Q: What does HSE06 on r²SCAN+rVV10 geometries give for a 4-layer stack of MoSi2N4 in AbBcBbA BcCaCcB CaAbAaC BcCaCcB stacking (sites lettered from the bottom, anions in capitals) (remark: not checked against measurements)?
A: The mean electrostatic potential at layer 2's atoms minus layer 1's (from the bottom) is 128.8 mV, the mean electrostatic potential at layer 3's atoms minus layer 2's (from the bottom) is 125.0 mV and the mean electrostatic potential at layer 4's atoms minus layer 3's (from the bottom) is -125.6 mV.

Q: What does HSE06 on r²SCAN+rVV10 geometries give for a 6-layer stack of MoS2 in AbA BcB CaC AbA CaC BcB stacking (sites lettered from the bottom, anions in capitals) (remark: not checked against measurements)?
A: The mean electrostatic potential at layer 2's atoms minus layer 1's (from the bottom) is -43.2 mV, the mean electrostatic potential at layer 3's atoms minus layer 2's (from the bottom) is -51.3 mV, the mean electrostatic potential at layer 4's atoms minus layer 3's (from the bottom) is -50.7 mV, the mean electrostatic potential at layer 5's atoms minus layer 4's (from the bottom) is 50.1 mV and the mean electrostatic potential at layer 6's atoms minus layer 5's (from the bottom) is 43.1 mV.

Q: What does optB86b-vdW give for a 4-layer stack of GaSe in AbbA BccB CbbC AccA stacking (sites lettered from the bottom, anions in capitals) (remark: not checked against measurements)?
A: The mean electrostatic potential at layer 2's atoms minus layer 1's (from the bottom) is -13.6 mV, the mean electrostatic potential at layer 3's atoms minus layer 2's (from the bottom) is 0.0 mV and the mean electrostatic potential at layer 4's atoms minus layer 3's (from the bottom) is 13.6 mV.